Within r²SCAN, the (110) surface plane of B1 zinc oxide (9.1 Å film) is found to have an E_surf of 1.75 J/m2.

Within HSE12, the (100) surface plane of InB₄Sb₅ (Imm2, #44) (3.7 Å film) (remark: doubtful: this k-mesh is coarse for a metal) is found to have a conduction band minimum below the vacuum level of 3.69 eV.

Within HSE, the (001) surface plane of Pd₄Cr (I4/m, #87) (5.8 Å film) (remark: not the ground state) is found to have a work function Φ of 4.71 eV.

Within r²SCAN, the (001) surface plane of Zn₂Ti₃N (P4₁32, #213) (10.1 Å film) is found to have a near-Fermi-level density of states (DOS, window half-width ≈ 0.2 eV) of 0.988 states/eV per atom.

Substitutional C on the B site (next to 2 As and 2 Sb) in B₅P₂As₂Sb (Imm2, #44) (1 in 25) was studied in r2SCAN+D3(BJ) (remark: doubtful), where its substitutional energy equals 2.43 eV.

Within GGA-PBEsol, a neutral Rh vacancy (12-fold site) in SrRh6GeAs3 (P-6m2) (33-atom cell, from the pure elements) is found to have a defect formation energy of 1.18 eV.

Ge₄BiSb₃S₄Te₆ (Cm, #8) was studied in HSE, where its computed E_gap equals 0.72 eV.

The (001) surface plane of Nb₁₀Ti (C2/m, #12) (6.2 Å film) was studied in r²SCAN, where its average nearest-neighbor distance equals 2.649 Å, its distance between the top and bottom atomic planes of the slab equals 4.991 Å and its shortest nearest-neighbor distance equals 2.507 Å.

Within rVV10, substitutional Y on the vanadium site (5-fold site) in V₂O₅ (vanadium(V) oxide) (P1̄, #2) (1 in 8) (remark: doubtful) is found to have a M_tot per cell of 2 μB and a largest single-site spin moment (m_max) of 1.144 μB.

The (110) surface plane of Rh₃Ti₂Y (P4/mmm, #123) (8.7 Å film) was studied in r2SCAN+SOC (remark: doubtful: it includes the strain energy of another functional's geometry), where its E_surf equals 1.61 J/m2.

Within r²SCAN, substitutional Pb on the Sr site in TaSr₆O₈ (Fm3̄m, #225) (1 in 12) is found to have a substitutional energy of 2.32 eV.

A neutral monovacancy (site 3 of 7) in Si (silicon) (P222₁, #17) (72-atom cell, from the pure elements) was studied in HSE, where its defect formation energy equals 4.05 eV.

Substitutional Ge on the In site in antiperovskite InSc₃N (1 in 7) was studied in r²SCAN, where its substitutional energy equals -0.09 eV.

A neutral missing Al atom (site 1 of 4) in ordered Ga₀.₅Al₀.₅P (C2, #5) (32-atom cell) was studied in r²SCAN, where its average nearest-neighbor outward relaxation at the defect site equals -0.012 Å and its maximum atomic displacement in the host lattice equals 0.066 Å.

Within HSE, GaRu₄Sc₅ (P4/mmm, #123) is found to have a computed E_gap of 0.00 eV.

Within PET-OMat-S (machine-learned potential), a neutral N interstitial in Ag4Al3 (Immm) (35-atom cell, Ag-rich) is found to have a defect formation energy of -0.04 eV.

Within r²SCAN, Zn substituting for Pt in LaPtAl (Pnma) (1 in 8) is found to have a substitutional energy of 2.34 eV.

BiAs₃Se₃O₄ (Amm2, #38) was studied in r²SCAN, where its average distance from As to its 4 nearest neighbors equals 2.218 Å.

Within r2SCAN+SOC, the (110) surface plane of ZnRu₂V (Fm3̄m, #225) (4.2 Å film) (remark: doubtful: it includes the strain energy of another functional's geometry) is found to have an E_surf of 2.37 J/m2.

Within GGA-PBEsol, Sb₃TeSe (P2/m, #10) is found to have a volume per atom of 28.7 Å³/atom.

A neutral missing Ba atom (site 1 of 2) in Ba₈Sb₅Te (I4̄, #82) (28-atom cell, from the pure elements) was studied in r²SCAN, where its defect formation energy equals 4.01 eV.

A (110) film of CdSiSb2 (about 9 Å thick (on the ordered crystal's own axes)) was studied in HSE, where its conduction band minimum below the vacuum level equals 4.28 eV.

Ca2AlGaAs2O2 (Cm) was studied in MACE-MPA-0+D3(BJ) (machine-learned potential), where its volume per atom equals 18.4 Å³/atom.

Zn₄Pd₂Pt₃ (P3̄m1, #164) was studied in HSE03, where its near-Fermi-level density of states (DOS, window half-width ≈ 0.4 eV) equals 0.244 states/eV per atom.